Simulation summary

- amorphous HfO2 on an amorphous SiO2 substrate, Hf atom (bonded to 1 H at 1.80 Å and 5 O at 2.05 to 2.31 Å; bonded to the added H; 1.0 Å into the amorphous HfO2 from the interface) at interstitial H (charge -1; 0.5 Å into the amorphous SiO2 from the interface) in a stack: r²SCAN ΔSCF on HSE06 geometries (remark: atoms' shifts narrowly missed their lab check; one small model of the interface; includes a wider rearrangement of the stack; the frozen core made Hf's shifts 21% too large in test molecules) core-level Hf 4f binding-energy shift (relative to the same atom without the defect) -0.41 eV
- monoclinic HfO2, Ag interstitial defect, charge +1, atom: Hf with 7 O at 2.07 to 2.24 Å and 1 Ag at 2.65 Å, 2.6 Å from the defect: r²SCAN ΔSCF (remark: such values missed their lab check, which had only other elements; the frozen core may make Hf's shifts 10 to 20% too large) core-level Hf 4f binding-energy shift (relative to the perfect crystal) 0.28 eV, initial-state part of the Hf 4f shift (relative to the perfect crystal) 0.39 eV, final-state (screening) part of the Hf 4f shift (relative to the perfect crystal) -0.11 eV
- monoclinic HfZrO4 (Pc), complex formed by N at the O position and Si at the Hf position, polar orthorhombic phase, Hf and Zr in alternate (001) planes, charge -1, on the O site with 2 Hf at 2.12 to 2.24 Å and 2 Zr at 2.15 to 2.26 Å, atom: Hf with 6 O at 2.03 to 2.29 Å and 1 N at 2.23 Å, 2.2 Å from the defect: HSE06 ΔSCF on r²SCAN geometries (remark: such values missed their lab check, which had only other elements; the frozen core may make Hf's shifts 10 to 20% too large) core-level Hf 4f binding-energy shift (relative to the perfect crystal) -0.49 eV